Simulation summary

When the reaction SiF4(g) → SiF3* + F* (dissociative adsorption) at two bonded surface atoms (bare Ge and bare Ge) on H-terminated Ge(110) except at the reaction site (lateral cell area of 1.36 nm²) is calculated with r²SCAN+rVV10, the zero-point vibrational energy (ZPVE) correction to the barrier height, measured from the adsorbed state is -0.01 eV, the ZPE correction to the apparent activation barrier, measured from the separated reactants is 0.00 eV, the ΔE_ZPE of adsorption, prior to reaction is 0.01 eV and the zero-point energy correction to the reaction energy from the separated reactants to the product is 0.00 eV.
We ran r²SCAN+rVV10 on the reaction O-Si(SiCl3)(OH)2* + H2O → O-Si(OH)3* + SiHCl3 (co-reactant's ligand exchange; following O-H* + Si2Cl6 → O-Si(SiCl3)Cl2* + HCl and then O-Si(SiCl3)Cl2* + H2O → O-Si(SiCl3)Cl(OH)* + HCl and then O-Si(SiCl3)Cl(OH)* + H2O → O-Si(SiCl3)(OH)2* + HCl; the grafted Si is bonded to one O of the surface; SiCl3 = trichlorosilyl) on α-cristobalite SiO₂(101) surface with 4.9 single silanol groups/nm² (lateral cell size 1.63 nm²) and found that its ΔZPE (adsorbed reactants → transition state) is 0.00 eV, its ZPE(TS) − ZPE(separated reactants) is 0.10 eV, its ΔE_ZPE for reactant adsorption before reaction is 0.10 eV and its ZPE contribution to ΔE_rxn (separated products relative to separated reactants) is 0.03 eV.
When the reaction SnH3* → SnH2* + H* (decomposition of an adsorbed fragment; the group's H moves to a surface Si atom that is three or more bonds from its site, and its Sn atom bonds to a surface Si atom that is two bonds from its site) at the two atoms of one dimer (Si-SnH3 and Si-H) on otherwise bare Si(001)-(2×1) (lateral cell area of 2.36 nm²) is calculated with r²SCAN+rVV10, the zero-point vibrational energy correction to the barrier height is -0.02 eV.